Calculated properties

the gas-phase dissociative ionization e⁻ + Zn(nBu) → Zn + nBu⁺ (rearranged) + 2 e⁻ was studied in B2GP-PLYP-D3(BJ)//ωB97X-D3(BJ) (remark: not checked against measurements), where its thermochemical threshold at 0 K equals 7.50 eV.

dissociative ionization of gaseous ZrBr$_{3}$ into ZrBr$_{2}$ + Br⁺ + 2 e⁻ by electron impact was studied in r2SCAN-D4//ωB97X-D3(BJ) (remark: not checked against measurements), where its thermochemical threshold at 0 K equals 16.43 eV.

Within B2GP-PLYP-D3(BJ)//ωB97X-D3(BJ), the gas-phase dissociative electron attachment e⁻ + Ru(PhEt)(chd) → Ru(chd)⁻ + PhEt (PhEt: ethylbenzene, chd: 1,3-cyclohexadiene) (remark: not checked against measurements) is found to have a thermochemical threshold at 0 K of 3.25 eV.

IrCl⁺ formation from gas-phase IrClBr (e⁻ + IrClBr → IrCl⁺ + Br + 2e⁻) was studied in B2GP-PLYP-D3(BJ)//ωB97X-D3(BJ) (remark: not checked against measurements; includes a large, rough spin-orbit shift), where its thermochemical threshold at 0 K equals 12.51 eV.

dissociative ionization of gaseous MoF$_{5}$(SH) into MoF$_{4}$(SH) + F⁺ + 2 e⁻ by electron impact was studied in r2SCAN-D4//ωB97X-D3(BJ) (remark: not checked against measurements), where its thermochemical threshold at 0 K equals 20.98 eV.

the gas-phase dissociative ionization e⁻ + tBuBr → CH3CBr(CH2)CH3 + H⁺ + 2 e⁻ (parent molecule: tert-butyl bromide) was studied in r2SCAN-D4//ωB97X-D3(BJ), where its thermochemical threshold at 0 K equals 17.58 eV.

Within B2GP-PLYP-D3(BJ)//ωB97X-D3(BJ), the gas-phase dissociative ionization e⁻ + ZrF4(OMe2) → ZrF4⁺ + Me2O + 2 e⁻ (remark: not checked against measurements) is found to have a thermochemical threshold at 0 K of 14.96 eV.

Within CCSD(T)//ωB97X-D3(BJ), Sn(OH)$_{2}$⁺ formation from gas-phase SnO(OH)$_{2}$ (e⁻ + SnO(OH)$_{2}$ → Sn(OH)$_{2}$⁺ + O + 2e⁻) (remark: not checked against measurements) is found to have a thermochemical threshold at 0 K of 12.06 eV.

Within PBE0-D3(BJ)//ωB97X-D3(BJ), Cl atom elimination from Ti(SiH$_{3}$)Cl$_{3}$ upon gas-phase electron capture to leave the Ti(SiH$_{3}$)Cl$_{2}$⁻ anion (remark: not checked against measurements) is found to have a thermochemical threshold at 0 K of 1.98 eV.

Within PBE0-D3(BJ)//ωB97X-D3(BJ), the gas-phase dissociative electron attachment e⁻ + BHBr2 → BHBr⁻ + Br (remark: not checked against measurements) is found to have a thermochemical threshold at 0 K of 3.65 eV.

IrH$_{2}$⁺ formation from gas-phase IrH$_{2}$F (e⁻ + IrH$_{2}$F → IrH$_{2}$⁺ + F + 2e⁻) was studied in CCSD(T)//ωB97X-D3(BJ) (remark: not checked against measurements), where its thermochemical threshold at 0 K equals 12.79 eV.

the gas-phase ion-pair formation e⁻ + SeCl(SMe) → Se(SMe)⁺ + Cl⁻ + e⁻ was studied in PBE0-D3(BJ)//ωB97X-D3(BJ) (remark: not checked against measurements), where its thermochemical threshold at 0 K equals 7.40 eV.